Computed values

formula & symmetry & case & measured & method & remark & result \\
\hline
(10-10)-oriented wurtzite AlAs surface & - & 6.9 Å film & AlAs (F-43m): electron affinity = 3.5 eV (300 K) & DFT-PBE & - & electron affinity 3.7 eV \\
Sn2GeSiO8 & C2/m & - & - & MACE-MPA-0 (machine-learned potential) & - & volume 11 Å³/atom \\
SnSi2Ge3 & Imm2 & - & - & DFT (LDA) & - & formation energy 0.0 eV/atom \\
Fe3RuZn2Ge2 & I4mm & - & - & PET-OMat-S (machine-learned potential) & - & shear modulus (Hill average) 44.22 GPa; Young's modulus (Hill average) 118.9 GPa; highest zone-centre vibration of the computed cell 268.9 cm⁻¹ \\
HfZrTa2Te8 & P2/m & - & - & PET-OMat-S (machine-learned potential) & doubtful: it includes the strain energy of another functional's geometry & formation energy -0.6 eV/atom \\
Se2S & C2 & - & - & PBE+D3(BJ) & - & theoretical band gap 0.9 eV \\
(101)-oriented NaGaSe2 surface & I4/mcm & 9.9 Å film & - & DFT-PBE & - & ionization potential 5.4 eV \\
PdTaNbSe6 & Cm & - & - & rVV10 & - & density of states within about 0.2 eV of the Fermi level 0.194 states/eV per atom \\
cubic SrF2 & Fm-3m & - & formation enthalpy = -1216.3 kJ/mol (298 K) & DFT-PBEsol & doubtful: it includes the strain energy of another functional's geometry & formation energy -4.0 eV/atom \\
(010)-oriented cotunnite-type CaH2 surface & Pnma & 5.3 Å film & - & DFT-r2SCAN & - & distance between the film's outermost nuclei 4.412 Å; shortest distance between two atoms 2.119 Å \\
Hf2ZrCN2 & I4mm & - & - & DFT-PBEsol & - & formation energy -1.7 eV/atom \\
(100)-oriented RuPdGe2 surface & P21 & 9.8 Å film & - & DFT-PBEsol & - & electron affinity 4.4 eV \\
(001)-oriented RuNi2Si6 surface & Immm & 17.4 Å film & - & DFT-r2SCAN & doubtful: it includes the strain energy of another functional's geometry & surface energy 1.8 J/m2 \\
AlIn2Ga2P5 & I-4m2 & - & - & DFT-PBE & - & density 3.978 g/cm³; mean distance to the nearest neighbour 2.447 Å; lattice constant a 4.014 Å; lattice constant c 28.55 Å; mean distance from In to its 4 nearest neighbours 2.546 Å; mean distance from Al to its 4 nearest neighbours 2.405 Å \\
Na3Li3Cl4Br2 & C2/m & - & - & DFT (LDA) & doubtful & hole mass (harmonic mean over directions) 1.690 m_e \\
Ge3Si3N8 & Pm & neutral Ge antisite on the Si site (Ge_Si) (site 1 of 3), 28-atom cell & - & DFT-PBEsol & - & mean outward shift of the defect site's first shell of neighbours 0.075 Å; largest shift of a host atom 0.082 Å \\
TiN & I4/mmm & neutral N interstitial, under -1% of biaxial strain in the (001) plane, 32-atom cell & - & DFT-PBEsol & - & largest shift of a host atom 0.642 Å \\
(11-20)-oriented Cd2HgS2Se surface & P3m1 & 8.5 Å film & - & DFT-PBEsol & doubtful: it includes the strain energy of another functional's geometry & surface energy 0.3 J/m2 \\
BAs & P-6m2 & 2D sheet, 4 layers & - & HSE06@PBE & doubtful & ionization potential 5.2 eV \\
(11-20)-oriented CdZn surface & P-6m2 & 7.3 Å film & - & PW91 & - & density of states within about 0.2 eV of the Fermi level 0.448 states/eV per atom \\
NiAl & R-3m & substitutional Pt on the Ni site (Pt_Ni), under +1.6% of biaxial strain in the (0001) plane ({111} on the underlying cubic axes), 1 in 16 & - & DFT-PBEsol & doubtful: it includes the strain energy of another functional's geometry & substitution energy -1.0 eV \\
(110)-oriented ScVSi4 surface & F222 & 8.4 Å film & - & revPBE & - & density of states within about 0.2 eV of the Fermi level 0.722 states/eV per atom \\
Ta3Ru5B2 & P4/mbm & - & - & DFT-PBE & - & lattice constant a 9.446 Å; lattice constant c 3.009 Å \\
VAsBr & P3m1 & - & - & PBE+D3(BJ) & - & lattice constant a 3.347 Å; lattice constant c 6.029 Å; density 5.841 g/cm³; mean distance to the nearest neighbour 2.505 Å; mean spacing of the layers 6.029 Å \\
WMoGe2Si2 & Cm & neutral Si vacancy (next to 5 Ge, 3 Mo and 2 W), 36-atom cell & - & DFT-PBE & - & mean outward shift of the defect site's first shell of neighbours -0.028 Å; largest shift of a host atom 0.207 Å \\
TaMoCN & P-6m2 & (11-20) surface, 4.4 Å film & - & DFT-r2SCAN & - & work function 4.0 eV \\
Cd2ZnSeSTe & Pmm2 & substitutional Sb on the S site (Sb_S) (next to 2 Cd and 2 Zn), 1 in 4 & - & DFT-PBEsol & doubtful: the moment doesn't fit the electron count, so bands are partly filled on this k-mesh & net spin moment of the cell 0.723 μB; largest spin moment on one atom 0.314 μB \\
(10-10)-oriented FePd surface & R-3m & 6.3 Å film & - & DFT-PBE & - & density of states within about 0.2 eV of the Fermi level 0.846 states/eV per atom; spin polarisation near the Fermi level -63.17 %; largest spin moment on one atom 3.041 μB \\
(010)-oriented Al2GeSiO7 surface & Cm & 3.9 Å film & - & DFT-PBEsol & - & ionization potential 5.7 eV \\
RuTe2 & - & (010) thin film, about 13 Å thick, with Se for the outermost Te & - & DFT-HSE06 & - & theoretical band gap 0.8 eV \\
(100)-oriented matlockite-type BaFI surface & P4/nmm & 9.2 Å film & - & DFT-PBE & - & surface energy 0.4 J/m2 \\
Li2ZnCl4 & I41/amd & substitutional Te on the Cl site (Te_Cl), 1 in 16 & - & mBJ & doubtful & theoretical widest gap near the Fermi level 2.476 eV \\